Computed values

We ran HSE06 hybrid DFT on ordered Mg0.5Hg0.5Se in I-42d and found that its calculated Eg (direct) is 1.69 eV, its calculated electronic band gap Eg with SOC included is 1.58 eV and its calculated minimum direct band gap with spin-orbit coupling is 1.58 eV.

When YP5O14 in C2/c is calculated with HSE06 hybrid DFT, the calculated Eg (direct) is 7.56 eV and the calculated electronic band gap Eg with SOC included is 7.50 eV.

We ran HSE06 hybrid DFT on MgPtO3 in R3c and found that its calculated Eg (direct) is 2.82 eV, its calculated electronic band gap Eg with SOC included is 2.73 eV and its calculated minimum direct band gap with spin-orbit coupling is 2.80 eV.

We ran HSE06 hybrid DFT on RbCrSe2 in R-3m and found that its calculated Eg (direct) is 2.13 eV.